Computed values

Task: estimate the PBEsol + Landauer transport result for substitutional Mn on Ru sites at the Σ3 (111)[1-10] STGB in CsCl-structured RuAl (segregant areal density 6.49 nm^-2) (remark: the same calculation in r2SCAN missed its lab check on pure metals' clean boundaries; the functionals differ widely on the added resistance; what a magnetic solute adds depends strongly on the functional; may not be converged).
Answer: specific resistance of one spin channel alone (spin up) 2.02 fΩ m² and specific resistance of one spin channel alone (spin down) 8.48 fΩ m²

Task: estimate the PBEsol + Landauer transport result for a junction of two fcc Cu(001) electrodes with 15.6 O atoms per nm² between them (listed in order from bottom to top, close-packed rows aligned in plane) (remark: the same calculation in r2SCAN missed its lab check on sharp joins of pure metals; an idealized interface; its magnetic state is unsure; a lower structure may exist).
Answer: specific resistance of one spin channel alone (spin up) 6.43 fΩ m² and specific resistance of one spin channel alone (spin down) 6.43 fΩ m²

Q: What does LDA + Landauer transport give for Ni at the Σ11 (113)[1-10] symmetric tilt grain boundary in fcc Rh (substituting for Rh, 8.35 solute atoms per nm²) (remark: the same calculation in r2SCAN missed its lab check on pure metals' clean boundaries; what a magnetic solute adds depends strongly on the functional; the functionals differ on the solute's moment; may not be converged; its magnetic state is unsure)?
A: The specific resistance of one spin channel alone (spin up) is 0.559 fΩ m² and the specific resistance of one spin channel alone (spin down) is 0.559 fΩ m².

Task: estimate the LDA + Landauer transport result for Co at the (10-13)[1-210] symmetric tilt grain boundary in hcp Ru (substitutional at Ru site, 4.5 solute atoms/nm²) (remark: the same calculation in r2SCAN missed its lab check on pure metals' clean boundaries; the functionals differ widely on the added resistance; what a magnetic solute adds depends strongly on the functional; the functionals differ on the solute's moment; may not be converged; its magnetic state is unsure).
Answer: specific resistance of one spin channel alone (spin up) 0.739 fΩ m² and specific resistance of one spin channel alone (spin down) 0.655 fΩ m²

Task: estimate the LDA + Landauer transport result for Mn substituting for Ni at the Σ3 (112)[1-10] symmetric tilt grain boundary in CsCl-type NiAl (4.98 solute atoms per nm²) (remark: the same calculation in r2SCAN missed its lab check on pure metals' clean boundaries; what a magnetic solute adds depends strongly on the functional; may not be converged).
Answer: specific resistance of one spin channel alone (spin up) 0.908 fΩ m² and specific resistance of one spin channel alone (spin down) 2.22 fΩ m²